Computed values

BaRh2Ge2 (I4/mmm, No. 139), relaxed using the r2SCAN functional by LAK + Boltzmann transport with a constant relaxation time (remark: the same calculation in r2SCAN missed its lab check on Hall coefficients for a constant mean free path; the mean Hall coefficient's sign depends on the scattering that is assumed) → ordinary Hall coefficient R0 at 295 K in a weak field parallel to a (negative for electron-like carriers) 11.2 ×10⁻¹⁰ m³/C, initial slope dρ_H/dB of the ordinary Hall resistivity at 295 K for B ∥ c (negative if electron-like) -11.5 ×10⁻¹⁰ m³/C, orientationally averaged weak-field ordinary Hall coefficient at 295 K 3.60 ×10⁻¹⁰ m³/C
KPb2 (P63/mmc, No. 194), relaxed using the r2SCAN functional by r2SCAN + Boltzmann transport with a constant relaxation time (remark: this method missed its lab check on Hall coefficients for a constant mean free path) → ordinary Hall coefficient R0 at 295 K in a weak field parallel to a (negative for electron-like carriers) -3.65 ×10⁻¹⁰ m³/C, initial slope dρ_H/dB of the ordinary Hall resistivity at 295 K for B ∥ c (negative if electron-like) 0.696 ×10⁻¹⁰ m³/C, orientationally averaged weak-field ordinary Hall coefficient at 295 K -2.20 ×10⁻¹⁰ m³/C
LiCu2Sn (P63/mmc, No. 194), relaxed using the r2SCAN functional by r2SCAN + Boltzmann transport with a constant mean free path (remark: this method missed its lab check) → ordinary Hall coefficient R0 at 295 K in a weak field parallel to a (negative for electron-like carriers) 2.12 ×10⁻¹⁰ m³/C, initial slope dρ_H/dB of the ordinary Hall resistivity at 295 K for B ∥ c (negative if electron-like) 3.21 ×10⁻¹⁰ m³/C, orientationally averaged weak-field ordinary Hall coefficient at 295 K 2.48 ×10⁻¹⁰ m³/C
covellite CuS (P63/mmc), r2SCAN structure by HSE06 + Boltzmann transport with a constant mean free path (remark: the same calculation in r2SCAN missed its lab check; so anisotropic that a polycrystal's value can lie far from the mean) → ordinary Hall coefficient R0 at 295 K in a weak field parallel to a (negative for electron-like carriers) 3.92 ×10⁻¹⁰ m³/C, initial slope dρ_H/dB of the ordinary Hall resistivity at 295 K for B ∥ c (negative if electron-like) 6.55 ×10⁻¹⁰ m³/C, orientationally averaged weak-field ordinary Hall coefficient at 295 K 4.79 ×10⁻¹⁰ m³/C
SrAu2Ga2 (P4/nmm, No. 129), relaxed using the r2SCAN functional by r2SCAN + Boltzmann transport with a constant mean free path (remark: this method missed its lab check; the mean Hall coefficient's sign depends on the scattering that is assumed; the bands' parts of the mean Hall coefficient nearly cancel, so unequal scattering could change even its sign; so anisotropic that a polycrystal's value can lie far from the mean) → ordinary Hall coefficient R0 at 295 K in a weak field parallel to a (negative for electron-like carriers) 0.596 ×10⁻¹⁰ m³/C, initial slope dρ_H/dB of the ordinary Hall resistivity at 295 K for B ∥ c (negative if electron-like) 0.124 ×10⁻¹⁰ m³/C, orientationally averaged weak-field ordinary Hall coefficient at 295 K 0.439 ×10⁻¹⁰ m³/C
CaPtGe (Pnma, No. 62), r2SCAN-relaxed structure, b < a < c by PBEsol + Boltzmann transport with a constant mean free path (remark: the same calculation in r2SCAN missed its lab check; a component's sign depends on the scattering that is assumed) → ordinary Hall coefficient R0 at 295 K in a weak field parallel to a (negative for electron-like carriers) 4.03 ×10⁻¹⁰ m³/C, 295 K ordinary Hall coeff. (low field, B along b, − for electrons, + for holes) -0.842 ×10⁻¹⁰ m³/C, initial slope dρ_H/dB of the ordinary Hall resistivity at 295 K for B ∥ c (negative if electron-like) -2.72 ×10⁻¹⁰ m³/C, orientationally averaged weak-field ordinary Hall coefficient at 295 K 0.156 ×10⁻¹⁰ m³/C
Ni3Te2 (P21/m, No. 11), r2SCAN-relaxed structure, b < a < c by LAK + Boltzmann transport with a constant mean free path (remark: the same calculation in r2SCAN missed its lab check; a component's sign depends on the scattering that is assumed) → orientationally averaged weak-field ordinary Hall coefficient at 295 K 1.10 ×10⁻¹⁰ m³/C
La2Ir3Ge5 (Ibam, No. 72), r2SCAN-relaxed structure, c < a < b by r2SCAN with spin–orbit coupling + Boltzmann transport with a constant mean free path (remark: the same calculation in r2SCAN missed its lab check) → ordinary Hall coefficient R0 at 295 K in a weak field parallel to a (negative for electron-like carriers) 1.04 ×10⁻¹⁰ m³/C, 295 K ordinary Hall coeff. (low field, B along b, − for electrons, + for holes) -2.62 ×10⁻¹⁰ m³/C, initial slope dρ_H/dB of the ordinary Hall resistivity at 295 K for B ∥ c (negative if electron-like) 15.8 ×10⁻¹⁰ m³/C, orientationally averaged weak-field ordinary Hall coefficient at 295 K 4.75 ×10⁻¹⁰ m³/C